{"formula": "gaseous Ni(EtCp)H", "case": "name: (ethylcyclopentadienyl)hydridonickel", "xc": "G0W0@ωB97X-D3(BJ)//ωB97X-D3(BJ)", "remark": "not checked against measurements", "binding energy of the occupied level numbered 25 from the HOMO, degenerate sets counted once [eV]": 14.0, "binding energy of the occupied level numbered 26 from the HOMO, degenerate sets counted once [eV]": 14.6, "binding energy of the occupied level numbered 27 from the HOMO, degenerate sets counted once [eV]": 14.7, "binding energy of the occupied level numbered 28 from the HOMO, degenerate sets counted once [eV]": 15.5, "binding energy of the occupied level numbered 29 from the HOMO, degenerate sets counted once [eV]": 17.0, "binding energy of the occupied level numbered 30 from the HOMO, degenerate sets counted once [eV]": 17.9}
{"formula": "amorphous In-Ga oxide (In:Ga = 3:1)", "case": "In atom (bonded to 5 O; to 6 O without the defect; 2.75 Å from the defect) at an O vacancy (charge +2; the missing O was bonded to 4 In; nearest metals In at 2.2 Å, In at 2.4 Å, In at 2.7 Å, In at 2.7 Å and In at 3.3 Å)", "xc": "HSE06 on r2SCAN geometries", "remark": "such values missed their lab check, which had only other elements; a learned potential made the glass; includes a lasting rearrangement of the glass", "¹¹⁵In quadrupolar coupling constant C_Q [MHz]": -322}
{"formula": "HfZrO4", "sg": "Pc", "case": "La_{Hf}-W_{Hf} associate, polar orthorhombic phase, Hf and Zr in alternate (001) planes, charge -1, spin 1, about C1 symmetry, nucleus: Zr with 7 O at 2.03 to 2.26 Å, 3.45 Å from the atom with the most spin", "xc": "DD-PBE0 on HSE06 geometries", "remark": "hardly checked against measurements for such a metal; the isotropic part lacks core polarization", "Zr-91 spin-dipolar hyperfine constant A_dip (A∥ = A_iso + 2A_dip) [MHz]": -0.33}
{"formula": "initially clean TiN(100) with 11.2 F atoms added per nm²", "case": "recoil ejection of TiF from the surface, whole TiF group kicked along the outward surface normal, 5 Ti–N bonds to the surface, group's Ti atom 1.76 Å below the topmost atom, 0.71 nm² cell, 0 K", "xc": "r2SCAN+rVV10 on r2SCAN geometries", "remark": "not checked against measurements", "energy cost of removing a neutral TiF group with both fragment and surface held rigid [eV]": 8.72}
{"formula": "cubic ZrC", "sg": "Fm-3m", "case": "Ag_{Zr} center", "xc": "optB86b-vdW on r2SCAN geometries", "remark": "not checked against measurements", "defect formation energy of dissolved Ag, chemical potentials fixed by bulk Ag and bulk Zr [eV]": 7.26}
{"formula": "reactant complex of the gas-phase ligand exchange AlH(CH3)2 + Al(N(CH3)2)3 → Al(N(CH3)2)(CH3)2 + AlH(N(CH3)2)2", "case": "2S+1 = 1", "xc": "ωB97X-D3(BJ)", "interatomic distance R(Al-H) for the bond cleaved during the reaction [Å]": 1.59, "Al–H Mayer BO (bond cleaved in the reaction)": 0.98, "interatomic distance R(Al-N) for the bond cleaved during the reaction [Å]": 1.95, "Al–N Mayer BO (bond cleaved in the reaction)": 0.66, "aluminum–nitrogen distance for the bond that the reaction forms [Å]": 1.94, "bond order (Mayer) of the Al–N bond formed on going from reactants to products": 0.62}
{"formula": "A-La2O3", "case": "B_{La} center", "xc": "DD-RSH-CAM", "remark": "r2SCAN misplaces the host's 4f levels; the host's gap may be too wide", "acceptor ionization energy (0/−) [eV]": 5.42, "acceptor level (0/−) below E_c [eV]": 0.81}
{"formula": "gaseous AlMe3(PH3)", "case": "name: trimethyl(phosphine)aluminium", "xc": "G0W0@ωB97X-D3(BJ)//ωB97X-D3(BJ)", "remark": "not checked against measurements", "binding energy of the occupied level numbered 2 from the HOMO, degenerate sets counted once [eV]": 10.7, "binding energy of the occupied level numbered 3 from the HOMO, degenerate sets counted once [eV]": 13.0, "binding energy of the occupied level numbered 4 from the HOMO, degenerate sets counted once [eV]": 13.3, "binding energy of the occupied level numbered 5 from the HOMO, degenerate sets counted once [eV]": 13.7, "binding energy of the occupied level numbered 6 from the HOMO, degenerate sets counted once [eV]": 15.0, "binding energy of the occupied level numbered 7 from the HOMO, degenerate sets counted once [eV]": 21.2}
{"formula": "bare C54-TiSi2(001)", "case": "surface Si atom (bonded to 4 Ti and Si, and to Ta of the adsorbate; 0.1 Å above the adsorbate-free surface's top heavy atom) beside intact adsorbed Ta(NtBu)(NEt2)3, coverage 0.64 per nm²", "xc": "r2SCAN on r2SCAN+rVV10 geometries", "remark": "the thin slab distorts; the surface is metastable, as it has a lower form; partly dissociated, with a bond stretched by over 18%; at best metastable, as a reacted form is lower; a bond of the surface opens", "ground-state partial charge on Si from Bader analysis [e]": -0.81, "Q_Bader of Si (final state, incl. core-hole charge) [e]": -1.19}
{"formula": "zinc-blende GaAs", "case": "C_{As}-Si_{Ga} associate, charge 0, atom: C with 1 Si at 1.90 Å and 3 Ga at 2.10 Å, part of the defect", "xc": "r2SCAN ΔSCF", "remark": "such values missed their lab check; one k-point can split like atoms by about 0.3 eV", "C 1s core-level shift with respect to C_As in the -1 charge state [eV]": 0.61, "C 1s initial-state CLS vs. C_As (q = -1) [eV]": 0.54, "core-hole screening contribution to the C 1s binding-energy shift with respect to substitutional C_As with charge -1 [eV]": 0.07}
{"formula": "reactant complex (RC) of the oxidative addition IrCl(CO)2(g) + CH3OH(g) → IrH(CH3O)Cl(CO)2(g)", "case": "2S+1 = 1", "xc": "ωB97X-D3(BJ)", "S_rel (298 K, 1 bar, separated reactants as zero) [J/(mol K)]": -163.2, "Hirshfeld charge of the first reactant fragment [e]": -0.22}
{"formula": "α-Al2O3", "sg": "R-3c", "case": "As_{Al} center, overall spin moment 0 μB when the defect charge is 0, 1 μB when it is -1", "xc": "r2SCAN meta-GGA", "remark": "such energies were too low in their lab check", "vertical defect-to-conduction-band transition energy, initial charge -1 [eV]": 3.89, "photon energy of vertical emission on hole capture at charge -1, if radiative [eV]": 3.26}
{"formula": "amorphous 2:1:1 indium-gallium-zinc oxide", "case": "O atom (bonded to 3 In and 1 Ga; 3.16 Å from the defect) at an O vacancy holding two H (charge 0; as two H on metals; the missing O was bonded to 3 In; nearest metals In at 1.9 Å, In at 2.1 Å, In at 2.3 Å, In at 3.1 Å and Ga at 3.4 Å)", "xc": "LAK on r2SCAN geometries", "remark": "such values missed their lab check; a learned potential made the glass", "¹⁷O quadrupolar coupling constant C_Q [MHz]": -2.26}
{"formula": "α-cristobalite SiO2(101) with a single-silanol density of 4.9 nm⁻²", "case": "reaction O-Si(SiCl3)Cl2* + iPrOH → O-Si(SiCl3)Cl(OiPr)* + HCl (co-reactant's ligand exchange; following O-H* + Si2Cl6 → O-Si(SiCl3)Cl2* + HCl; the grafted Si is bonded to one O of the surface; SiCl3 = trichlorosilyl), calculated in a cell of 1.63 square nanometers", "xc": "HSE06-D3(BJ)//r2SCAN+rVV10 with a ωB97M-V cluster correction", "remark": "not checked against measurements", "binding energy of the reactant to the surface (negative if bound) [eV]": -0.89, "E(separated products) − E(separated reactants) [eV]": -0.35, "pre-desorption reaction energy E_rxn (vs. separated reactants) [eV]": -0.81, "desorption energy E_des of the gaseous product [eV]": 0.46}
{"formula": "amorphous 4:2:3 indium-gallium-zinc oxide", "case": "O atom (neighbours Ga at 1.97 Å (which has 6 O), In at 2.09 Å (4 O), In at 2.09 Å (5 O); 3.55 Å from the defect) at an O vacancy holding one H (charge -1; as H on metal; the missing O was bonded to 1 In, 1 Ga and 2 Zn; nearest metals Ga at 1.7 Å, Zn at 1.9 Å, Zn at 1.9 Å, In at 2.6 Å and Ga at 3.2 Å)", "xc": "LAK ΔSCF on r2SCAN geometries", "remark": "not checked against measurements; a learned potential made the glass; metals trap two of the electrons, and in HSE06 such forms are almost never as stable as charge +1; without the cell's charged background, about 0.2 eV higher per unit of positive charge", "O 1s core-level binding energy shift relative to the O average in the defect-free film [eV]": -0.34}
{"formula": "α-Ga2O3", "case": "Al_{i} center, charge state +3, free-carrier scattering neglected, defect concentration 1 × 10²⁰ cm⁻³, directionally averaged", "xc": "r2SCAN + T-matrix and Boltzmann transport", "remark": "this method missed its lab check on dopants that give free carriers; the defect's scattering is probably a little low", "lattice thermal conductivity κ_L at 300 K with the defect modeled as a massless force-constant perturbation [W/mK]": 12.1}
{"formula": "clean Co(0001)", "case": "ordered monolayer of the phosphonic acid C7H9O3P (R-PO(OH)2 → RPO3H* + ½ H2, R = benzyl), 3.17 molecules/nm², 1 per cell", "xc": "rev-vdW-DF2", "remark": "this kind of calculation missed its lab check; such changes were mostly too negative", "work function change upon coating [eV]": -1.80}
{"formula": "wurtzite GaN", "sg": "P63mc", "case": "P on N's site next to a vacancy of Ga, net spin 1 μB at charge -2 and 0 μB at charge -3", "xc": "HISS", "remark": "the same atoms are lower as another defect; this method missed its lab check", "triple acceptor level (2−/3−) above E_v [eV]": 3.18, "triple acceptor level (2−/3−) below E_c [eV]": 0.88}
{"formula": "amorphous 3:1:1 indium-gallium-zinc oxide", "case": "In atom (bonded to 4 O; to 5 O without the defect; 2.54 Å from the defect) at an O vacancy (charge +2; the missing O was bonded to 3 In; nearest metals In at 2.4 Å, In at 2.5 Å, In at 3.0 Å, Zn at 3.1 Å and In at 3.2 Å)", "xc": "LAK on r2SCAN geometries", "remark": "such values missed their lab check, which had only other elements; a learned potential made the glass", "¹¹⁵In quadrupolar coupling constant C_Q [MHz]": 198}
{"formula": "tetragonal IrO2", "sg": "P4_2/mnm", "case": "Fe_{i} center", "xc": "r2SCAN meta-GGA", "Bader charge on Fe [e]": 1.44, "μ(Fe) [μB]": 3.49, "trace of the relaxation volume tensor [Å^3]": 11.7, "shortest Fe-O interatomic distance [Å]": 1.94, "shortest Fe-Ir interatomic distance [Å]": 2.49}
{"formula": "amorphous In-Ga-Zn oxide (In:Ga:Zn = 1:4:1)", "case": "Ga atom (bonded to 4 O; 3.80 Å from the defect) at an O vacancy holding one H (charge +1; as H on metal; the missing O was bonded to 1 In, 1 Ga and 1 Zn; nearest metals Ga at 1.9 Å, In at 2.1 Å, Zn at 2.2 Å, Ga at 3.5 Å and Zn at 3.6 Å)", "xc": "r2SCAN meta-GGA", "remark": "such values missed their lab check; a learned potential made the glass", "⁷¹Ga quadrupolar coupling constant C_Q [MHz]": 20.4, "EFG tensor asymmetry": 0.51}
{"formula": "product complex of the gas-phase silylation Rh(acac)(cod) + SiHCl3 → Rh(SiCl3)(cod) + Hacac", "case": "singlet; Hacac: acetylacetone (enol), acac: acetylacetonate, cod: 1,5-cyclooctadiene", "xc": "PBE0-D3(BJ)//ωB97X-D3(BJ)", "remark": "not checked against measurements", "ΔH_298 with respect to the isolated reactants [kJ mol⁻¹]": -24.3}
{"formula": "bilayer of ZrSSe (S-Zr-Se from the bottom) in AbC AbC stacking", "case": "site order: bottom to top, uppercase = anion", "xc": "DFT-LDA", "remark": "not checked against measurements", "computed bandgap [eV]": 0.38}
{"formula": "otherwise clean (110)-oriented GaAs surface", "case": "reaction CH3* + H* → CH4(g) (recombinative desorption) at two bonded surface atoms (Ga-CH3 and N-H), cell cross-section 1.35 nm² parallel to the surface", "xc": "transition-state theory on RPBE//r2SCAN+rVV10", "remark": "r2SCAN+rVV10 missed its lab check on barriers", "decadic logarithm of the kinetic constant for passing over the barrier, k in s⁻¹, at 400 °C": -0.9, "decadic logarithm of the kinetic constant for passing over the barrier, k in s⁻¹, at 550 °C": 1.6, "decadic logarithm of the kinetic constant for passing over the barrier, k in s⁻¹, at 700 °C": 3.4}
{"formula": "scission of a ring bond in cyclo[CCCH2CH2CH(O)CCHCH]*, yielding CHCHCCH(O)CH2CH2CC*, on Ir(100)", "xc": "optB88-vdW//rev-vdW-DF2", "remark": "the same calculation in rev-vdW-DF2 missed its lab check", "barrier height from the adsorbed reactant to the transition state [eV]": 0.74}
{"formula": "otherwise H-terminated InN(0001)-(2×2) with N adatoms", "case": "reaction C2H5* + H* → C2H6(g) (recombinative desorption) at an adatom and the nearest rest atom (N-C2H5 and In-H), cell cross-section 1.30 nm² parallel to the surface", "xc": "transition-state theory on HSE06-D3(BJ)//r2SCAN+rVV10", "remark": "r2SCAN+rVV10 missed its lab check on barriers", "decadic logarithm of the kinetic constant for passing over the barrier, k in s⁻¹, at 400 °C": -16.8, "decadic logarithm of the kinetic constant for passing over the barrier, k in s⁻¹, at 550 °C": -11.1, "decadic logarithm of the kinetic constant for passing over the barrier, k in s⁻¹, at 700 °C": -7.2}
{"formula": "triclinic Ge4SeS3", "sg": "P-1", "case": "Si_{Se} center, alloy with ordered site occupancies", "xc": "r2SCAN+rVV10 with HSE06 band edges", "transition level (0/2−) above E_v [eV]": 0.62, "transition level (0/2−) below E_c [eV]": 1.00}
{"formula": "β-Si3N4(0001) surface with 6.0 NH2/nm² and 6.0 NH/nm²", "case": "reaction N-H* + VCl4 → N-VCl3* + HCl (first ligand exchange), cell cross-section 1.50 nm² parallel to the surface", "xc": "r2SCAN+rVV10", "remark": "not checked against measurements; other bonds change too", "energy of reaction between isolated reactants and isolated products [eV]": -0.27, "pre-desorption reaction energy, from separated reactants to adsorbed products [eV]": -1.11, "E_des of the gaseous product [eV]": 0.84}
{"formula": "amorphous 2:1:3 indium-gallium-zinc oxide", "case": "O atom (bonded to 1 In, 1 Ga and 2 Zn; 2.35 Å from the defect) at an O vacancy holding one H (charge -1; as H on metal; the missing O was bonded to 3 In and 1 Zn; nearest metals In at 2.0 Å, In at 2.1 Å, Zn at 2.4 Å, Zn at 3.2 Å and Zn at 3.2 Å)", "xc": "HSE06 on r2SCAN geometries", "remark": "such values missed their lab check; a learned potential made the glass; it may ionize in a larger cell; metals trap two of the electrons, and in HSE06 such forms are almost never as stable as charge +1; includes a lasting rearrangement of the glass", "¹⁷O quadrupolar coupling constant C_Q [MHz]": -1.92}
{"formula": "polar o-ZrO2 co-doped with cation-site V (3.12%) and anion-site N (1.56%)", "case": "zero external stress, single Zr31VO63N SQS cell, concerted ferroelectric switching by O migration across the cation layers via Pbcm", "xc": "DFT-LDA", "remark": "not checked against measurements", "ferroelectric switching barrier [meV per formula unit]": 123.5, "total energy change on polarization reversal with the dopant configuration frozen [meV per formula unit]": 0.1, "P_s along c (ΔP/2) [μC/cm²]": 67.8}
{"formula": "cubic Y2O3", "sg": "Ia-3", "case": "Si on Y's site, on the Y site with 6 O neighbours at a mean 2.28 Å, net spin 1 μB at charge 0 and 0 μB at charge -1, in a metastable form at charge 0", "xc": "HISS", "remark": "it has rearranged away from the named sites; one charge is never the lowest (negative U); such values missed their lab check", "E_em^vert (e⁻ capture, initial q = 0) [eV]": 0.40, "vertical defect-to-conduction-band transition energy, initial charge -1 [eV]": 3.53}
{"formula": "the gas-phase protolysis Rh(C2H4)2Cp + CH3CH2OH → Rh(CH3CH2O)(C2H4)2 + CpH", "xc": "transition-state theory with Eckart tunneling on ωB97M-V//ωB97X-D3(BJ)", "remark": "this method missed its lab check on rates", "base-10 logarithm of the limiting high-pressure rate constant k_∞ in cm³ molecule⁻¹ s⁻¹ at 100 °C": -34.3, "base-10 logarithm of the limiting high-pressure rate constant k_∞ in cm³ molecule⁻¹ s⁻¹ at 200 °C": -30.4, "base-10 logarithm of the limiting high-pressure rate constant k_∞ in cm³ molecule⁻¹ s⁻¹ at 300 °C": -27.8, "base-10 logarithm of the limiting high-pressure rate constant k_∞ in cm³ molecule⁻¹ s⁻¹ at 400 °C": -25.9}